Simulation summary

formula, space group, case, theory, remark, result
gas-phase reaction Hf(NEt2)4 + H2S → Hf(NEt2)3(SH) + HNEt2, -, -, transition-state theory on ωB97M(2)//PBE0-D3(BJ), not checked against measurements; the barrier from the reactants' complex may be much higher, "lg(k′/s⁻¹) at 200 °C and 100 Pa coreactant partial pressure, pseudo-first-order 0.4; lg(k′/s⁻¹) at 300 °C and 100 Pa coreactant partial pressure, pseudo-first-order 0.6; lg(k′/s⁻¹) at 400 °C and 100 Pa coreactant partial pressure, pseudo-first-order 0.7"
amorphous InGaZnO4, -, "O atom (neighbours Zn at 1.91 Å (which has 4 O), Zn at 2.06 Å (5 O), In at 2.15 Å (5 O), In at 2.35 Å (6 O); 1.79 Å from the defect) at an O vacancy (charge +2; the missing O was bonded to 1 In, 1 Ga and 1 Zn; nearest metals In at 2.1 Å, Ga at 2.3 Å, Zn at 2.4 Å, In at 3.0 Å and In at 3.4 Å)", HSE06 on r2SCAN geometries, such values missed their lab check; a learned potential made the glass, ¹⁷O C_Q 2.55 MHz; EFG asymmetry parameter η 0.73
amorphous phase of In-Ga-Zn-O with 3:1:1 cation stoichiometry, -, "O atom (bonded to 4 In at 2.12 to 2.27 Å), defect-free, quenched sample 1", DFT (r2SCAN), such values missed their lab check; a learned potential made the glass, ¹⁷O C_Q 2.15 MHz; EFG asymmetry parameter η 0.83
"SiO2 (amorphous, F coverage 4.1 nm⁻²)", -, "etch step (*O)2SiF2 + CF2(g) → (*O)SiF2-CF2-*O (CF2 inserting into the Si-O back bond), at a site with one Si that starts bonded to F at 1.56, F at 1.58, O at 1.60 and O at 1.61 Å, whose 1.61 Å bond breaks, 1.45 nm² cell", r2SCAN+rVV10, "not checked against measurements; one patch of a glass that a learned potential made; one site of one small amorphous model; the surface is metastable, as it has a lower form", ΔE_ads prior to reaction (< 0 when bound) -0.32 eV; reaction energy ΔEr (product relative to isolated reactants) -0.75 eV; reaction energy at the most favourable site found (product relative to separated reactants) -0.91 eV
Mo(C6H6) on Si-terminated Mo3Si(110), -, -, optB88-vdW//rev-vdW-DF2, the same calculation in rev-vdW-DF2 missed its lab check, formation energy E_f with respect to solid molybdenum and gaseous CH4 and H2 5.21 eV
gaseous InMe3(PMe3), -, name: trimethyl(trimethylphosphine)indium, ωB97M-V//ωB97X-D3(BJ), not checked against measurements; the ion is at best metastable; a dipole-bound anion wouldn't show in this basis, adiabatic electron affinity for forming the anion as weakly bound fragments -0.25 eV
gaseous Se(NMe2), -, name: (dimethylamido)selenium, binary-encounter-Bethe (BEB) theory on Hartree-Fock orbitals with an ωB97M-V threshold, not checked against measurements, "electron-impact ionization rate constant (Maxwellian EEDF, Te = 2 eV) 7.2e-16 m³/s; electron-impact ionization rate constant (Maxwellian EEDF, Te = 3 eV) 4.2e-15 m³/s; electron-impact ionization rate constant (Maxwellian EEDF, Te = 5 eV) 2.1e-14 m³/s; electron-impact ionization rate constant (Maxwellian EEDF, Te = 10 eV) 9.3e-14 m³/s"
"Si(100)-(2×1), with one F on each dimer atom", -, "recoil ejection of SiF from the surface, kick along the outward normal to the group SiF as a whole, which has 3 Si-Si bonds to the surface and whose Si lies 1.51 Å below the highest atom, 1.18 nm² cell at 0 K, one trajectory after a recoil of 8.553 eV", r2SCAN molecular dynamics, -, rise in potential energy 101.93 fs into the simulation 6.48 eV; rise in potential energy 124.7 fs into the simulation 6.68 eV
β-silicon nitride, "P63/m, no. 176", "O–Mg defect pair (O_N–Mg_Si), charge 0, spin 1/2, on the N site with 3 Si at a mean 1.74 Å, about C1 symmetry, nucleus: Si with 4 N at 1.72 to 1.74 Å, 1.74 Å from the atom with the most spin, the higher in isotropic coupling's size of 2 such", DD-PBE0 on HSE06 geometries, -, Voronoi atomic spin population ρ 0.002 electrons
amorphous Ga2O3 containing an H_i defect, -, mean over sites, HSE06 (relaxed in HSE06), a learned potential made the glass; not checked against measurements; in r2SCAN it would probably ionise first at some sites, "lowest single-jump barrier, M–H → M′–H, charge -1 0.90 eV"
LuHCl, "R-3m, no. 166", r2SCAN structure, LAK + Boltzmann transport with a constant mean free path, "not checked against measurements; without dispersion, so weakly bound layers or chains may lie too far apart", "orbital contribution to the transverse MR ratio (3-axis avg., B·λ = 100 T·nm) 0.97 %; orbital contribution to the transverse MR ratio (3-axis avg., B·λ = 1000 T·nm) 65 %; orbital contribution to the longitudinal magnetoresistance at Bλ = 100 T nm, averaged over x, y and z 0.12 %; orbital contribution to the longitudinal magnetoresistance at Bλ = 1000 T nm, averaged over x, y and z 2.1 %"
splitting of chemisorbed AlClI2 into adsorbed AlClI and an iodine adatom on Al-terminated Al3Ti(110), -, -, rev-vdW-DF2, -, r(Al···I) of the scissile bond in the transition structure 3.05 Å; TS imaginary mode frequency with a frozen slab (absolute value) 20 1/cm; transition-state net Bader charge of the adsorbate -1.27 e; ZPE difference between transition state and initial state -0.01 eV